Simulation summary

KLaHg2Cl8 [No. 2] was studied in r2SCAN+rVV10, where its La quadrupolar coupling magnitude equals 61.9 MHz and its highest nuclear quadrupole resonance frequency of lanthanum equals 13.2 MHz.

Within DFT (r2SCAN), Nb4GaC2 [Cmcm] is found to have a Re(ε) at 633 nm of 0.63 and a dielectric loss factor ε″ at 633 nm wavelength of 22.